DFT results

Within HSE06@PBE, a (100)-oriented surface of stishovite (silicon dioxide) (8.4 Å thick film) is found to have an electron affinity of 3.27 eV. Experimentally, SiO2 (phase not stated) has an electron affinity of 0.9 eV.
Within PBEsol+D3, a freestanding sheet of BiSb3SeTe5 (remark: doubtful) is found to have an electron affinity of 4.43 eV.
Within DFT (PBEsol), a (10-11)-oriented surface of trigonal Cs2Sb2Al2O7 [P-3m1, #164] (8.7 Å thick film) is found to have an electron affinity of 2.83 eV.
A (100) slab of Ca4GeS5 (around 9 Å in thickness, indices relative to the ordered structure's axes, outermost Ca exchanged for Zn) was studied in hybrid DFT (HSE06), where its electron affinity equals 2.82 eV.